First-principles data

tetragonal Mn7Pd9 [I4/mmm] by r²SCAN => compression modulus 146 GPa